{"formula": "Ga2TeSe", "sg": "P-6m2", "case": "ε_[11-20] = +2.4%, uniaxial", "xc": "r²SCAN+D3(BJ)", "energy relative to the unstrained structure [meV per atom]": 3.805, "σ (uniaxial, tension positive) [GPa]": 1.813}